Computed values

According to DFT-r2SCAN, a (100) film of YbRu2Si2 (about 8 Å thick, with Co for the outermost Ru) (remark: 4f moments left out) has a magnetic moment per atom of 0.20 μB per atom. According to DFT-PBEsol, monoclinic W₂Co₃Pt₄ in C2/m has a magnetic moment per atom of 0.30 μB per atom.